- WPtAl [P4/nmm]: MACE-MPA-0 (machine-learned potential) volume 15.5 Å³ per atom